Computed values

Formula & Space group & System & Theory & ΔE vs. competing-phase mixture (PBEsol) [meV per atom] \\
\hline
Ti6SnN3 & Cmcm & compare: mixture & PBEsol against the same mixture relaxed again & 35 \\